DFT results

transition-state theory on rev-vdW-DF2//r²SCAN+rVV10 gives the reaction O-GaEt2* + N2O → O-GaEt(OEt)* + N2 (oxidant's insertion; following O-H* + GaEt3 → O-GaEt2* + C2H6; the grafted Ga is bonded to one O and one OH of the surface) on α-cristobalite SiO2(101) with a single-silanol density of 4.9 nm⁻² (slab area 1.63 nm² per cell) (remark: not checked against measurements) a log10 of the gas-surface reaction rate per available site (s⁻¹) at a reactant partial pressure of 1 Torr and 100 °C of -16.2, a log10 of the gas-surface reaction rate per available site (s⁻¹) at a reactant partial pressure of 1 Torr and 200 °C of -12.1, a log10 of the gas-surface reaction rate per available site (s⁻¹) at a reactant partial pressure of 1 Torr and 300 °C of -9.3, a log10 of the gas-surface reaction rate per available site (s⁻¹) at a reactant partial pressure of 1 Torr and 400 °C of -7.4, a log10 of the first-order rate constant in s⁻¹ for barrier crossing from the adsorbed state at 100 °C of -8.9 and a log10 of the first-order rate constant in s⁻¹ for barrier crossing from the adsorbed state at 200 °C of -4.3.
transition-state theory on HSE06-D3(BJ)//r²SCAN+rVV10 gives the etch step H2O2(g) → H2O (near the surface, with no covalent bond to it) + O (on the site's own Si and its neighbour Si), with the surface's Si-Si parted (the first reaction of H2O2 near the Si-Si back bond of (*Si)(*SiH)2SiF) on slab of Si(110) whose top-layer atoms are each capped with one H (supercell cross-section 1.25 nm²) (remark: r2SCAN+rVV10 missed its lab check on barriers; a structure isn't fully relaxed; another bond may react more easily) a log10 of the forward rate per vacant site (s⁻¹) from the gas at a reactant partial pressure of 1 Torr and 25 °C of -11.6, a log10 of the forward rate per vacant site (s⁻¹) from the gas at a reactant partial pressure of 1 Torr and 250 °C of -5.7, a log10 of the forward rate per vacant site (s⁻¹) from the gas at a reactant partial pressure of 1 Torr and 600 °C of -2.3, a base-10 logarithm of the first-order rate constant in s⁻¹ for reaction of the adsorbed reactant at 25 °C of -4.7 and a base-10 logarithm of the first-order rate constant in s⁻¹ for reaction of the adsorbed reactant at 250 °C of 2.5.
transition-state theory on r²SCAN+rVV10 predicts that the etch step (*Ge)2Ge(OH)2 + H2O(g) → (*Ge)Ge(OH)3 + *GeH (H2O breaking the Ge-Ge back bond; once the site has reacted with 1 H2O) on Ge(111), with one H on each top Ge atom (1.25 nm² cell) (remark: this method missed its lab check on barriers) has a log10 of the forward rate per vacant site (s⁻¹) from the gas at a reactant partial pressure of 1 Torr and 25 °C of -14.8, a log10 of the forward rate per vacant site (s⁻¹) from the gas at a reactant partial pressure of 1 Torr and 250 °C of -7.6, a log10 of the forward rate per vacant site (s⁻¹) from the gas at a reactant partial pressure of 1 Torr and 600 °C of -3.6, a base-10 logarithm of the first-order rate constant in s⁻¹ for reaction of the adsorbed reactant at 25 °C of -11.4, a base-10 logarithm of the first-order rate constant in s⁻¹ for reaction of the adsorbed reactant at 250 °C of -1.2 and a base-10 logarithm of the first-order rate constant in s⁻¹ for reaction of the adsorbed reactant at 600 °C of 4.3.